DFT results

Rh in Fm3̄m, cleavage fracture on a (111) plane decorated with Bi_Rh substitutional defects, 4.0 Bi per nm² or 1 per 4 primitive cells of the plane, neutral cell, cut between atomic planes 2.19 Å apart
functional: RPBE on rescaled r2SCAN geometries
remark: the same calculation in r2SCAN missed its lab check
change in the relaxed work of separation per Bi atom (its segregation energy from the crystal to the new surface, negative if it embrittles): -2.21 eV
relative change in the relaxed work of separation (from the pure crystal's): -37.7 %